First-principles data

Q: What does DD-PBE0 on HSE06 geometries give for the Si–vacancy complex (SiAl–VAl) in w-AlN (defect charge +1, electron spin 3/2, point symmetry ~C1) (remark: the ground state is unsure)?
A: The net unpaired spin on all aluminum atoms combined is 0.03 electrons, the net unpaired spin on all nitrogen atoms combined is 2.98 electrons and the net unpaired spin on all silicon atoms combined is 0.00 electrons.

Task: estimate the PBEsol on HSE06 geometries result for the Ga–vacancy complex (GaAl–VO) in θ-Al₂O₃ (charge: -1 e, spin: 1/2, sites: Al (CN = 4, mean d(Al–O) = 1.77 Å) and O (CN = 3, mean d(O–Al) = 1.79 Å), approx. symmetry: C1).
Answer: net unpaired spin on all aluminum atoms combined 0.48 electrons, net unpaired spin on all gallium atoms combined 0.16 electrons and net unpaired spin on all oxygen atoms combined 0.36 electrons